First-principles data

orthorhombic Al2B7CMo2 (Fmm2), near configuration by DFT (r2SCAN) -> shortest distance between the two C atoms 1.619 Å
triclinic CNb6S7 (P1), middle pair by DFT (r2SCAN) -> shortest distance between the two C atoms 3.729 Å